Calculated properties

When rhombohedral ordered Ga0.5Al1.5O3 (R-3, no. 148) is calculated with PBE, the bulk modulus B_0 is 181 GPa.

When Pd3Ir2NiSi3 (Pm) is calculated with SevenNet-l3i5 (machine-learned potential), the bulk modulus B_0 is 204 GPa.

When cubic aluminium phosphide is calculated with r2SCAN, the bulk modulus B_0 is 91 GPa. In the lab, AlP (F-43m) shows a bulk modulus of 95 GPa.

When tetragonal VCoB2 (I-4m2, no. 119) is calculated with SevenNet-l3i5 (machine-learned potential), the bulk modulus B_0 is 255 GPa.

When rhombohedral InAlO3 (R-3c, no. 167) is calculated with MACE-MPA-0+D3(BJ) (machine-learned potential), the bulk modulus B_0 is 189 GPa.

When trigonal ThZr2O6 (P-31m, no. 162) is calculated with SevenNet-0 (machine-learned potential), the bulk modulus B_0 is 154 GPa.

When LiLu4AlTe8 (F-43m) is calculated with MACE-MPA-0 (machine-learned potential), the bulk modulus B_0 is 32 GPa.

We ran PBE on tetragonal KAg2PS4 (I-42m, no. 121) and found that its bulk modulus B_0 is 37 GPa.

When rhombohedral ordered Sr0.5Ca0.5O (R-3m, no. 166) is calculated with PBE, the bulk modulus B_0 is 93 GPa.

When monoclinic CaTiCd4Sb4 (P2/m, no. 10) is calculated with MACE-MPA-0 (machine-learned potential), the bulk modulus B_0 is 43 GPa.

We ran PBEsol on cubic Li2NiIn (F-43m, no. 216) and found that its bulk modulus B_0 is 64 GPa.

When HgZnSe2 (P3m1) (P3m1 order with 38% unlike pairs) is calculated with PET-MAD-S 1.6 (machine-learned potential), the bulk modulus B_0 is 52 GPa.

We ran SevenNet-l3i5 (machine-learned potential) on orthorhombic MgNiZn (Imma, no. 74) and found that its bulk modulus B_0 is 103 GPa.

When C15 SrAl2 is calculated with SevenNet-l3i5 (machine-learned potential), the bulk modulus B_0 is 49 GPa.

When monoclinic Sr3Hf3Al16 (C2/m, no. 12) is calculated with PET-OMAD-S (machine-learned potential), the bulk modulus B_0 is 66 GPa.

We ran PET-OMat-S (machine-learned potential) on Mg3Hg3Zn2Se8 (Cmm2) (on the lattice of Cd3Hg3Zn2Se8) and found that its bulk modulus B_0 is 38 GPa.